Calculated properties

With r2SCAN's bands fitted to HSE06's (with spin-orbit coupling), we obtain for perovskite cadmium metastannate a HSE06+SOC band gap of the bands used of 2.57 eV.

Calculations on La2Pd6Sb (space group C2/m) with r2SCAN yield a B0 of 116 GPa.

With PBEsol, we obtain for Pt5B2 (space group C2/c) an enthalpy of formation of -0.20 eV/atom.

Calculations on Cr2SiO4 (chromous orthosilicate) (space group Fddd) with r2SCANh yield a calculated VBM–CBM gap of 3.54 eV.

With r2SCAN+rVV10, we obtain for SrIn2Se4 (space group Fddd) an enthalpy of formation of -1.21 eV/atom.

With r2SCAN, we obtain for LiZr3In4 (space group I4/mmm) (spin-orbit: if heavy) a logarithmic average phonon frequency ω_log in r2SCAN, including any spin-orbit correction of 13.7 meV and a λ × mean-squared phonon energy from r2SCAN (SOC correction included, if any) of 78 meV².

Calculations on alpha-nickel(II) molybdate (space group C2/m) with r2SCAN+DMFT at 600 K with no U on the anions yield a photon energy at which an insulator's DMFT absorption coefficient reaches 5 μm⁻¹ of 3.1 eV, a DMFT solar absorptance of an insulating film 200 nm thick of 4 %, a DMFT-calculated linear absorption coefficient for 633 nm light of 0.0 per μm, a reflectivity at 633 nm (DMFT) of 17 % and a calculated paramagnetic bandgap Eg in the dynamical mean-field theory optics calculation of 3.0 eV. Experimentally, it has an optical gap of 2.81 eV (powder, UV-Vis diffuse reflectance).

Calculations on Sc2Sn5 (space group Pmmn) with PBEsol yield a volume per atom of 23.4 Å³ per atom.